Computed values

According to DFT-LDA, Mo₂AlTaNb₄ (No. 123) (remark: doubtful: it includes the strain energy of another functional's geometry) has an energy of mixing from Nb2AlMo and Nb2TaMo in the Fm-3m structure of -24.33 meV/atom.